Calculations on a Rh-on-Si substitution (Rh_Si) in β-Si3N4 (q = -2, S = 3/2, approximate Cs symmetry) with r²SCAN on HSE06 geometries yield a total spin population on the N atoms of 0.82 electrons, a total spin population on the Rh atoms of 2.02 electrons and a total spin population on the Si atoms of 0.17 electrons.